Calculated properties

## hexagonal Sc$_{2}$Ni$_{12}$Ge$_{7}$ (space group No. 174)
r2SCAN results
Sc 3d partial density of states at the Fermi level per eV per Sc atom: 0.65
Ni 3d partial density of states at the Fermi level per eV per Ni atom: 0.37
Ge 4s partial density of states at the Fermi level per eV per Ge atom: 0.027
Ge 4p partial density of states at the Fermi level per eV per Ge atom: 0.22

## hexagonal EuAg$_{2}$Al$_{3}$ (space group No. 191)
r2SCAN results
Eu 5d partial density of states at the Fermi level per eV per Eu atom: 0.41
Eu 4f partial density of states at the Fermi level per eV per Eu atom: 0.85
Ag 4d partial density of states at the Fermi level per eV per Ag atom: 0.045
Al 3p partial density of states at the Fermi level per eV per Al atom: 0.26

## tetragonal Ti$_{5}$Zn$_{2}$Ga (space group No. 139)
r2SCAN results
Ti 3d partial density of states at the Fermi level per eV per Ti atom: 0.82
Zn 3d partial density of states at the Fermi level per eV per Zn atom: 0.013
Ga 4s partial density of states at the Fermi level per eV per Ga atom: 0.012
Ga 4p partial density of states at the Fermi level per eV per Ga atom: 0.14

## Sc2AsO2 (space group I4/mmm)
r2SCAN results
As 4s partial density of states at the Fermi level per eV per As atom: 0.015
As 4p partial density of states at the Fermi level per eV per As atom: 0.47
Sc 3d partial density of states at the Fermi level per eV per Sc atom: 0.051
O 2p partial density of states at the Fermi level per eV per O atom: 0.011

## hexagonal Zr$_{5}$InBi$_{3}$ (space group No. 193)
r2SCAN results
Zr 4d partial density of states at the Fermi level per eV per Zr atom: 0.60
In 5s partial density of states at the Fermi level per eV per In atom: 0.016
In 5p partial density of states at the Fermi level per eV per In atom: 0.13
Bi 6s partial density of states at the Fermi level per eV per Bi atom: 0.013
Bi 6p partial density of states at the Fermi level per eV per Bi atom: 0.093

## orthorhombic HoNiC$_{2}$ (space group No. 38)
r2SCAN results
Ho 5d partial density of states at the Fermi level per eV per Ho atom: 0.39
Ni 3d partial density of states at the Fermi level per eV per Ni atom: 0.28
C 2p partial density of states at the Fermi level per eV per C atom: 0.14

## rhombohedral CaScZn$_{17}$ (space group No. 160)
r2SCAN results
Ca 3d partial density of states at the Fermi level per eV per Ca atom: 0.58
Sc 3d partial density of states at the Fermi level per eV per Sc atom: 0.84
Zn 3d partial density of states at the Fermi level per eV per Zn atom: 0.006

## Zr3Ni8Cu (space group R3m)
r2SCAN results
Zr 4d partial density of states at the Fermi level per eV per Zr atom: 0.65
Ni 3d partial density of states at the Fermi level per eV per Ni atom: 0.62
Cu 3d partial density of states at the Fermi level per eV per Cu atom: 0.079

## TiPt6Sb (space group P4/mmm)
r2SCAN results
Ti 3d partial density of states at the Fermi level per eV per Ti atom: 1.00
Pt 5d partial density of states at the Fermi level per eV per Pt atom: 0.51
Sb 5s partial density of states at the Fermi level per eV per Sb atom: 0.032
Sb 5p partial density of states at the Fermi level per eV per Sb atom: 0.85

## trigonal Sr$_{2}$Ca$_{4}$La (space group No. 156)
r2SCAN results
Sr 4d partial density of states at the Fermi level per eV per Sr atom: 0.44
Ca 3d partial density of states at the Fermi level per eV per Ca atom: 0.28
La 5d partial density of states at the Fermi level per eV per La atom: 0.59
La 4f partial density of states at the Fermi level per eV per La atom: 0.056

## Pt6Cu5 (space group P-1)
r2SCAN results
Pt 5d partial density of states at the Fermi level per eV per Pt atom: 0.92
Cu 3d partial density of states at the Fermi level per eV per Cu atom: 0.29

## Sc6Rh7Ga16 (space group Fm-3m)
r2SCAN results
Sc 3d partial density of states at the Fermi level per eV per Sc atom: 1.11
Rh 4d partial density of states at the Fermi level per eV per Rh atom: 0.51
Ga 4s partial density of states at the Fermi level per eV per Ga atom: 0.050
Ga 4p partial density of states at the Fermi level per eV per Ga atom: 0.26